First-principles data

With HSE06 hybrid DFT, we obtain for triclinic Ir4Pt6Ni2CuAu3 [P1, No. 1] (pressurized to 6 GPa) a D(E) averaged from about 0.4 eV below to about 0.4 eV above E_F of 0.646 states/eV per atom.
With DFT (PBEsol), we obtain for hexagonal HfNbGe2 [P-6m2, No. 187] (pressurized to 5 GPa) a R at 589 nm of 41.67 %, a real refractive index (589 nm) of 3.291, a real refractive index (193 nm) of 1.844 and a k at 193 nm of 1.840.
With PET-OMat-S (machine-learned potential), we obtain for cubic LaPt4Ag [F-43m, No. 216] a longitudinal acoustic velocity (polycrystalline average) of 3.882 km/s, an aggregate shear-wave velocity V_S of 1.978 km/s and a θ_D from elastic constants of 247.9 K.
Calculations on monoclinic Nb12WO33 [C2, No. 5] (biaxially strained by +1% in the (100) plane) with RS-DDH yield a calculated VBM–CBM gap of 3.69 eV.